Simulation summary

Q: What does PET-OMat-S (machine-learned potential) give for a neutral Zr vacancy (site 2 of 2) in Zr2Ti2NbN5 (space group R3m) (40-atom cell, from the pure elements) (remark: doubtful: the cells may differ in a second way, such as a distortion that only some of them made, so their differences needn't come from the stated change)?
A: The formation energy is 2.6 eV.

Task: estimate the vdW-DF3-opt2 result for the (110) surface plane of BSi2P (space group I-42d) (15.8 Å film) (remark: doubtful: it includes the strain energy of another functional's geometry).
Answer: surface energy 2.0 J/m2

Q: What does MS0 give for an antimony substitutional on germanium (12-fold site) in V10Ge7 (space group P-31m) (1 in 14) (remark: doubtful: it includes the strain energy of another functional's geometry)?
A: The substitution energy is 1.2 eV.

Task: estimate the EAM (force field) result for Cu3NiCo3 (space group R3m).
Answer: shear modulus (Hill average) 62.82 GPa, Young's modulus (Hill average) 164.8 GPa, elastic constant C11 260.2 GPa, elastic constant C12 106.0 GPa, elastic constant C13 78.74 GPa and elastic constant C33 266.8 GPa

Task: estimate the PBEsol result for a lithium substitutional on mercury in ordered Mg0.5Hg0.25Zn0.25Te (space group P-4m2) (1 in 4) (remark: doubtful).
Answer: net spin moment of the cell 0.201 μB and largest spin moment on one atom 0.023 μB

Task: estimate the MS-B86bl result for the (110) surface plane of Al5AuRu4 (space group P4/mmm) (8.6 Å film).
Answer: density of states within about 0.2 eV of the Fermi level 0.611 states/eV per atom

Task: estimate the PBEsol result for the (100) surface of AgCuAl2Se4 (space group I-42m) (8.4 Å film).
Answer: electron affinity 4.9 eV

Task: estimate the r2SCAN result for a bismuth substitutional on germanium (4-fold site) in Ge3N4 (space group I41/amd) (1 in 12).
Answer: substitution energy 4.0 eV

Q: What does r2SCAN give for NiCrSrP2 (space group F222)?
A: The volume is 17 Å³/atom.

Q: What does PBEsol give for the (001) surface plane of BiMg8 (space group I4/mmm) (8.9 Å film)?
A: The work function is 3.8 eV.

Task: estimate the TASK result for ScAsSe (space group Pnma).
Answer: hole mass (harmonic mean over directions) 0.340 m_e

Q: What does PBEsol give for a neutral interstitial hydrogen atom in Co4ZrHf2Si4 (space group Immm) (33-atom cell)?
A: The density of states within about 0.4 eV of the Fermi level is 0.628 states/eV per atom.

Task: estimate the HSE06 result for the (11-20) surface plane of SnAlTi4C2 (space group P-6m2) (6.2 Å film) (remark: doubtful: it includes the strain energy of another functional's geometry).
Answer: surface energy 2.4 J/m2

Task: estimate the HSE06 result for a neutral interstitial copper atom in PtSrH4 (space group Immm) (36-atom cell) (remark: doubtful).
Answer: net spin moment of the cell 0.000 μB and largest spin moment on one atom 0.000 μB

Task: estimate the BLYP result for the (10-10) surface of Ca3NiAl3Si2 (space group P-62m) (17.7 Å film).
Answer: work function 2.1 eV

Task: estimate the GW (G₀W₀@HSE06) result for Se substituting for Ge in MgGeAs2 (space group I-42d) (1 in 8).
Answer: calculated widest gap near the Fermi level 0.778 eV and calculated gap between filled and empty levels 0.778 eV

Q: What does PBEsol give for the neutral cadmium vacancy in GaCd2CuTe4 (space group I-42m) (32-atom cell, from the pure elements)?
A: The formation energy is 1.7 eV.

Task: estimate the PBEsol result for a zinc substitutional on indium (site 1 of 2) in In3Pt12Ta (space group P4/mmm) (1 in 6).
Answer: density of states within about 0.4 eV of the Fermi level 0.527 states/eV per atom

Q: What does r2SCAN+SOC give for the neutral titanium vacancy (15-fold site) in ZnTi10Sb5 (space group C2) (32-atom cell, from the pure elements) (remark: doubtful: it includes the strain energy of another functional's geometry)?
A: The formation energy is 1.7 eV.

Task: estimate the r2SCAN result for a silver substitutional on indium in InRuLa3 (space group R3c) (1 in 6).
Answer: substitution energy 1.1 eV

Task: estimate the r2SCAN result for the neutral bismuth vacancy in BiCu2KCl6 (space group R-3) (40-atom cell).
Answer: mean outward shift of the defect site's first shell of neighbours 0.051 Å and largest shift of a host atom 0.882 Å

Q: What does LDA give for Ag substituting for Si in SiN2 (space group Pa-3) (1 in 16) (remark: doubtful: it includes the strain energy of another functional's geometry)?
A: The substitution energy is 8.3 eV.

Task: estimate the PET-OMat-S (machine-learned potential) result for a neutral Fe vacancy in YFePd6 (space group P4/mmm) (32-atom cell, from the pure elements).
Answer: formation energy 1.4 eV

Task: estimate the vdW-DF2 result for the neutral gallium vacancy in GaFe3 (space group Pm-3n) (32-atom cell).
Answer: density of states within about 0.4 eV of the Fermi level 0.952 states/eV per atom, spin polarisation near the Fermi level -13.82 %, net spin moment of the cell 51.94 μB and largest spin moment on one atom 2.261 μB